FeGa₂Al₆ (space group P6̄2m)
functional: HSE
lowest optical phonon at the zone centre (negative if imaginary): 87.24 cm⁻¹

YNbN₂ (space group P6₃/mmc), +4.5% (0001) biaxial strain, out-of-plane dimension fixed
functional: PET-OMAD-S (machine-learned potential)
remark: without LO-TO splitting
top optical phonon: 586 cm⁻¹

RhCu (space group I4₁/amd)
functional: r2SCAN+rVV10
density of states within about 0.2 eV of the Fermi level: 1.240 states/eV per atom
mean Fermi velocity: 2.318 10⁵ m/s

Hg₂Mg₄S₃Se₃ (space group P3m1)
functional: HSE
lowest optical phonon at the zone centre (negative if imaginary): 21.08 cm⁻¹

Cd₂PbS₂Te (space group Imm2)
functional: r²SCAN
mean electron mass: 0.37 electron masses

EuSnSeTe (space group R-3m)
functional: rVV10+U
largest spin moment on one atom: 6.712 μB

Hf3AlN2 (space group Immm)
functional: r²SCAN
energy of formation: -0.9 eV per atom

HfTiN₂S (space group I4mm), (001)-plane biaxial strain: +0.5%
functional: HSE
calculated smallest direct gap: 1.710 eV

InGaSb2 (space group P-4m2), +3.6% shear strain between [110] and [001]
functional: r²SCAN
mean distance to the nearest neighbour: 2.719 Å
shortest distance from Sb to its first shell of neighbours: 2.672 Å
longest distance from Sb to its first shell of neighbours: 2.826 Å

Mg₂HgZn₂Te₅ (space group R3m)
functional: PET-OMat-S (machine-learned potential)
shear modulus (Hill average): 14.54 GPa
Young's modulus (Hill average): 38.50 GPa
elastic constant C11: 58.63 GPa
elastic constant C12: 26.30 GPa
elastic constant C13: 22.42 GPa
elastic constant C33: 68.24 GPa

InGa₄As₅ (space group I4̄m2), lattice parameters set to InGa₄P₅ values
functional: r²SCAN
calculated smallest direct gap: 1.386 eV
experimental value: Ga0.8In0.2As (alloy, F-43m): band gap = 1.13 eV (film, 300 K, direct, epitaxial single crystal on (100) GaAs, n = 1e17 to 1e18 cm-3, electroreflectance)

NbTiGeSi3 (space group C2)
functional: PET-OMat-S (machine-learned potential)
lowest optical phonon at the zone centre (negative if imaginary): 149.7 cm⁻¹

CsScS₂ (space group P6₃/mmc)
functional: GGA-PBEsol
volume: 25 Å³ per atom

TaW₃ (space group P4/mmm)
functional: OFR2
energy of formation: -0.1 eV per atom

LiIBr₂ (space group R3̄m)
functional: r²SCAN
remark: without LO-TO splitting
top optical phonon: 222 cm⁻¹

V2MoCu (space group Fm-3m)
functional: PET-OMat-S (machine-learned potential)
shear modulus (Hill average): 47.03 GPa
Young's modulus (Hill average): 129.4 GPa
elastic constant C11: 211.3 GPa
elastic constant C12: 155.0 GPa
elastic constant C44: 66.37 GPa
Poisson's ratio (Hill average): 0.376